VN [P-6m2], Fe on N's site, rich limits set by the pure elements or spontaneous vacancies, ignoring other compounds
functional: PBEsol on r2SCAN geometries
remark: not checked against measurements
solution energy (V-rich, Fe from bulk Fe): 5.23 eV
solution energy (N-rich, Fe from bulk Fe): 7.99 eV

abstraction AlF3(g) + GeH3(g) → AlF2(g) + GeH3F(g)
functional: r2SCAN-D4//ωB97X-D3(BJ)
remark: the same calculation in ωB97M-V missed its lab check on activation energies; the saddle lies below the separated products
activation enthalpy at 298 K (from separated reactants, doublet path): 41.1 kJ/mol

a bilayer of GaSe-type GaInSe2 (Se-Ga-In-Se from the bottom) on ZrSe2 with its upper layer shifted 5/6 of the cell's long diagonal from AbC CbbC stacking, sites lettered from the bottom, anions in capitals, strained to a common lattice, AbC AccA is at 1/3
functional: r2SCAN+rVV10
remark: not checked against measurements
energy relative to AbC AccA stacking: 51.56 meV per unit cell
interlayer spacing between the facing atomic planes: 3.549 Å
electrostatic potential step (vacuum above minus below): -195.5 mV

intermediate of the Sn(OH)-OSnOH + HF reaction (SnO cluster model, Sn–O cleavage, in water), 3 further explicit waters, etchant at 1 mol/L, a path on which the metal first binds the new group; at this point: with the bond whole and a new group other than water on the metal
functional: ωB97M-V/SMD//B3LYP-D4
Sn-O Wiberg bond order (bond to the leaving group): 0.45
intrinsic atomic orbital charge on the central Sn: 1.14 e
intrinsic atomic orbital charge on the leaving O: -0.86 e
Sn-F Wiberg bond order (new bond): 0.45

AlN, defect pair of a substitutional Sc impurity at the Al site and a substitutional Li impurity at the Al site (Sc(Al)–Li(Al)), charge 0, spin 1, about Cs symmetry, nucleus: Sc with 5 N at 2.02 to 2.88 Å, part of the defect, 4.42 Å from the atom with the most spin
functional: PBEsol on HSE06 geometries
remark: not checked against measurements
quadrupole coupling eQVzz/h of ⁴⁵Sc: -14.7 MHz

Nb on Ti's site in amorphous TiSi, mean over sites
functional: DFT-r2SCAN
remark: not checked against measurements; a learned potential made the glass; sites were chosen for an easy hop of the host's atom
binding energy to a neighbouring Ti vacancy (positive if they attract): 0.05 eV
barrier to hop into a neighbouring Ti vacancy: 1.17 eV
activation energy of the vacancy hop relative to Ti's own (barrier difference less binding): 0.21 eV

hexagonal BN, defect pair of a vacant N site and a substitutional Mg impurity at the B site (Va(N)–Mg(B)), at the measured lattice, charge -1, spin 1/2, about Cs symmetry, nucleus: N with 3 B at 1.43 to 1.46 Å, 1.46 Å from the atom with the most spin, mean of 2 alike
functional: DFT-HSE06
principal ¹⁴N hyperfine value (smallest in size): -1.37 MHz
principal ¹⁴N hyperfine value (middle in size): -2.54 MHz
principal ¹⁴N hyperfine value (largest in size): -2.82 MHz
core-polarization part of the isotropic ¹⁴N hyperfine coupling: 0.06 MHz

dissociation step *Ru(CO)4 → *Ru(CO)3 + *CO on O/Ru(0001) with 7.9 O atoms per nm² already on the surface, slab cell with a surface area of 1.02 nm²
functional: harmonic transition-state theory on RPBE//rev-vdW-DF2
remark: a ligand is bound by another atom than usual
log10 of the forward rate constant in s⁻¹ (200 °C): 11.7
log10 of the forward rate constant in s⁻¹ (300 °C): 11.9
log10 of the forward rate constant in s⁻¹ (400 °C): 12.0

gas-phase dissociative electron attachment e⁻ + Ge(NH2)(dmamp) → Ge(NH2) + dmamp⁻, dmamp: 1-dimethylamino-2-methyl-2-propoxo
functional: B2GP-PLYP-D3(BJ)//ωB97X-D3(BJ)
remark: not checked against measurements
thermochemical threshold energy at 0 K: 2.30 eV

C [Fd-3m], Ir on C's site, charge 0, spin 1/2, about C3v symmetry, nucleus: Ir with 12 C at 1.84 to 2.58 Å, part of the defect and with the most spin
functional: PBEsol on HSE06 geometries
net spin on the atom (in its Voronoi cell): 0.266 electrons

CaSi2 [R-3m], V_Ca–V_Si complex
functional: PBEsol + transition-state theory with r2SCAN vibrations
remark: the same calculation in r2SCAN missed its lab check on diffusion in compounds; the path runs obliquely to this direction
log10 of the defect's own diffusion coefficient in cm²/s at 300 °C (in the basal plane): -7.6

amorphous gallium zinc oxide with an atomic Ga:Zn ratio of 1:5, Zn atom (bonded to 4 O at 1.93 to 2.05 Å), pristine, quenched model 4
functional: DFT-r2SCAN
remark: such values missed their lab check; a learned potential made the glass
quadrupole coupling C_Q of ⁶⁷Zn: 16.0 MHz
field-gradient asymmetry η: 0.70

gaseous GeCl2(NH2), name: amidodichlorogermanium
functional: binary-encounter-Bethe (BEB) theory on G0W0 levels//ωB97X-D3(BJ)
remark: this method missed its lab check
peak total electron-impact ionization cross section: 13.1 Å²

gaseous BClBr, name: bromochloroboron
functional: G0W0@ωB97X-D3(BJ)//ωB97X-D3(BJ)
remark: not checked against measurements
binding energy of occupied level 1 (counted from the highest, with levels of like energy grouped): 8.8 eV
binding energy of occupied level 2 (counted from the highest, with levels of like energy grouped): 11.5 eV
binding energy of occupied level 3 (counted from the highest, with levels of like energy grouped): 11.8 eV
binding energy of occupied level 4 (counted from the highest, with levels of like energy grouped): 13.1 eV
binding energy of occupied level 5 (counted from the highest, with levels of like energy grouped): 13.6 eV
binding energy of occupied level 6 (counted from the highest, with levels of like energy grouped): 14.4 eV

single Bi adatom at a square-microfacet (A-type) step on the Os(0001) surface
functional: transition-state theory on RPBE with r2SCAN+rVV10's prefactor
remark: the same calculation in r2SCAN+rVV10 missed its lab check on barriers
rate per path of descending the step by a hop (25 °C): 2e+10 s⁻¹
rate per path of descending the step by a hop (100 °C): 4.4e+10 s⁻¹

the aqueous oxidation of the In-As bond of In(OH)2(H2O)-AsH2 (a cluster model of InAs) by H2O2, no further explicit waters, etchant at 1 mol/L, multistep oxidation
functional: LC-ωPBE-D3(BJ)/SMD//B3LYP-D4
remark: this method missed its lab check; in ωB97M-V/SMD it lies below a neighboring minimum, so is no barrier from that side; includes the metal's uptake of water; the metal may hold too few waters
Gibbs energy of the second transition state relative to the separated reactants (2 H transfers, 25 °C): -251.4 kJ/mol